Simulation summary

SiO2 on Si0.75Ge0.25(001) strained to Si, Si dangling bond (backed by two Si and one Ge, a centre of the Pb family) with added Br near the interface, 0.9 Å into the Si0.75Ge0.25 from interface 1 / DFT (r2SCAN) (remark: one site in one model; shallow levels aren't counted; a lower structure may be missing) / sole stable charge state within the Si0.75Ge0.25 band gap: 0.00 e